Calculated properties

crystal; case; theory; r²SCAN+U-based G₀W₀ fundamental band gap [eV]; minimum direct quasiparticle gap within a single spin channel (G_0W_0, r²SCAN+U starting point) [eV]; splitting between majority- and minority-spin CBMs (r²SCAN+U+G0W0) [eV]; energy separation between the spin-up and spin-down VBMs in one-shot GW starting from r2SCAN+U [eV]; experiment
rhombohedral copper(I) ferrite; start: r²SCAN+U; G₀W₀@r2SCAN+U; 1.24; 1.39; 0.00; 0.00; band gap = 1.5 eV (delafossite)